## Al2VO7B2 (R32)
r2SCAN+U results
formation enthalpy: -2.8 eV atom⁻¹

## Pd8Y2As (P4/mmm)
r2SCAN results
C_abs/V of a small sphere in water (400–700 nm): 13 μm²/μm³
C_abs/V of a small sphere in water (700–1350 nm): 3.9 μm²/μm³

## C10H8N2O5 (Ima2)
HSE06 results
computed Eg (direct): 2.10 eV
computed Eg (with SOC): 2.10 eV

## SnAl4Zn3Sr2 (P-4m2)
r2SCAN results
ρλ product along the least favorable axis: 63.6 ×10⁻¹⁶ Ω m²

## Zn2ScGe (P4/mmm)
r2SCAN results
⟨q_Bader⟩(Sc): 1.45 e
⟨q_Bader⟩(Zn): -0.23 e
⟨q_Bader⟩(Ge): -0.99 e

## PtAgBr2F4 (C2/m)
r2SCAN results
NN Pt–F separation: 1.95 angstrom
NN Ag–F separation: 2.37 angstrom
NN Pt–Br separation: 2.44 angstrom

## Ba5In2Bi (I4/mcm)
r2SCAN results
number of interstitial electrons per formula unit: 0.08

## RhSr2SbO6 (P21/c)
r2SCAN results
Vzz(Sb): -0.65 ×10²¹ V/m²
EFG asymmetry parameter η at the Sb site: 0.96
magnitude of the Sb quadrupole coupling constant: 8.54 MHz
maximum antimony nuclear quadrupole resonance (NQR) frequency: 2.27 MHz

## ZnGa5Al (P4/mmm)
r2SCAN results
average volume per atom: 18 Å³ per atom

## Y2FeIr2 (Immm), 193Ir Mössbauer spectrum
r2SCAN results
δ(Ir) relative to metallic Ir: 1.90 mm/s

## SnMg3Br8 (R-3m)
r2SCAN+rVV10 shifted to the HSE06 gap results
photon energy hν at the 1 per micron onset of direct absorption: 3.90 eV
computed energy difference ΔE (absorption onset minus band gap): 0.38 eV
photon energy hν at the 10 per micron onset of direct absorption: 4.06 eV
linear absorption coefficient (direct transitions, 589 nm): 0.00 per μm
limiting efficiency of a 0.5-micrometre-thick solar cell based on the direct absorption spectrum: 0.1 %

## ErPbTlCl6 (P-31c)
r2SCAN+rVV10 results
valence-band hole effective mass within the ab plane: 1.1 m_e
mh* (∥ c): 2.5 m_e

## Mn2Ti3NbP6O24 (R3)
r2SCAN+U shifted to the HSE06 gap results
refractive index at 589 nm (E ⊥ c): 1.78
refractive index n in the crystallographic c direction at λ = 589 nm: 1.57

## α-Ga4GeO8 (C2/m)
HSE06 results
computed Eg (direct): 4.27 eV
computed Eg (with SOC): 4.25 eV

## Ga3AgSc4 (P4/mmm)
r2SCAN results
optical dielectric constant (real part, 633 nm): -1.2
Im(ε) at 633 nm: 22

## Au4Y3La3 (Amm2)
r2SCAN results
magnetization M: 0.0 μB per atom

## NaGaSeS (Cc)
r2SCAN with spin–orbit coupling results
energy separation of the spin-split valence bands: 8 meV
coefficient α of the SOC-induced valence-band spin splitting: 0.15 eV Å
energy separation of the spin-split conduction bands: 0.00 meV
conduction-band spin-splitting constant α: 0.09 eV Å

## PdBaGe3 (I4mm)
r2SCAN results
mean Ba Bader volume: 24.8 Å³
mean Pd Bader volume: 21.6 Å³
mean Ge Bader volume: 20.9 Å³

## AuPt9Hf2 (P4/mmm)
r2SCAN results
Hf 5d contribution to N(EF) in states per eV per Hf atom: 0.20
Pt 5d contribution to N(EF) in states per eV per Pt atom: 0.69
Au 5d contribution to N(EF) in states per eV per Au atom: 0.28

## NiSnB2O6 (R-3)
r2SCAN+U results
2p-projected electron count per B site in the occupied bands: 1.0
occupied B 2p band centre relative to the VBM: -4.94 eV
2p-projected electron count per O site in the occupied bands: 5.0
occupied O 2p band centre relative to the VBM: -3.32 eV

## Ga2InAu2 (P21/m)
r2SCAN results
plasma frequency: 5.71 eV
root mean square (RMS) electron velocity on the Fermi surface: 9.54 ×10⁵ m/s
product of resistivity and mean free path: 15.4 ×10⁻¹⁶ Ω m²
plasma frequency along the direction where it is lowest: 4.78 eV
largest principal plasma frequency: 6.61 eV
ρλ along the most favorable axis: 12.2 ×10⁻¹⁶ Ω m²

## PtAu2Sn2Sb2 (C2/m)
r2SCAN results
color coordinate L*: 85
color coordinate a*: 0.00
CIE b*: -1
C*ab: 1

## ZnGa5Bi (P4/mmm)
r2SCAN results
Zn 3d contribution to N(EF) in states per eV per Zn atom: 0.013
Ga 4s contribution to N(EF) in states per eV per Ga atom: 0.12
Ga 4p contribution to N(EF) in states per eV per Ga atom: 0.23
Bi 6s contribution to N(EF) in states per eV per Bi atom: 0.032
Bi 6p contribution to N(EF) in states per eV per Bi atom: 0.56

## ScNiAu2 (I-4m2)
r2SCAN results
3d-projected electron count per Sc site in the occupied bands: 2.0
occupied Sc 3d band center relative to the Fermi level: -2.89 eV
3d-projected electron count per Ni site in the occupied bands: 9.0
occupied Ni 3d band center relative to the Fermi level: -1.43 eV
5d-projected electron count per Au site in the occupied bands: 9.6
occupied Au 5d band center relative to the Fermi level: -5.28 eV